With r2SCAN on r2SCAN+rVV10 geometries, we obtain for a C atom (bonded to 3 H and O) of intact adsorbed MeOH on amorphous HfO2 with 6.7 F per nm² (coverage 0.84 per nm²) (remark: one small patch, and a learned potential made the glass; the surface is metastable, as it has a lower form; a bond of the surface opens) a ground-state Bader charge of C of 0.43 e, a final-state Bader charge of C, including the core-hole charge of -0.56 e and a Bader electron gain ΔN of the adsorbate in response to core ionization (overestimates the transferred charge) of 0.11. With r²SCAN, we obtain for the Al-As pair (Al_Si–As_Si) in 4H-silicon carbide (4H polytype, charge state 0, first Si site: 4 C neighbours at 1.89–1.90 Å, second Si site: 4 C neighbours at 1.88–1.89 Å) an atoms-in-molecules (AIM) charge of one carbon atom 1.2 Å from the defect's center of -2.27 e, a q_Bader(C) at 2.5 Å from the defect centre (mean of 2 atoms, lower-valued of 2 distinct sets there) of -2.79 e, a q_Bader(C) at 2.5 Å from the defect centre (mean of 2 atoms, higher-valued of 2 distinct sets there) of -2.25 e, a Bader charge of one C atom 3.3 Å from the defect center (lower value of the 2 types at that distance) of -2.79 e, a Bader charge of one C atom 3.3 Å from the defect center (higher value of the 2 types at that distance) of -2.27 e and a mean QTAIM charge q(Si) of 2 atoms 3.4 Å from the centre of the defect of 2.74 e. With r2SCAN on r2SCAN+rVV10 geometries, we obtain for a C atom (bonded to 3 H and C; one of 3 alike) of intact adsorbed tBuOH on Ir(111) with one fcc-bound O atom per four top-layer Ir atoms (2×2 periodicity) (surface coverage 0.98 nm⁻²) (remark: the hole is probably overscreened in this small cell) a final-state Bader charge of C, including the core-hole charge of -1.10 e and a Bader electron gain ΔN of the adsorbate in response to core ionization (overestimates the transferred charge) of 0.22. With r2SCAN on r2SCAN+rVV10 geometries, we obtain for a C atom (in C8H17CoN2; bonded to 2 N and C) of the adsorbed product of the step O-H* + Co(iPr-amd)2 → O-Co(iPr-amd)* + HiPr-amd (iPr-amd = N,N'-diisopropylacetamidinato) on OH-terminated α-cristobalite SiO₂(101) bearing 4.9 single Si–OH groups per square nanometer (surface coverage 0.61 nm⁻²) (remark: the product may have lower forms) a ground-state Bader charge of C of 1.17 e.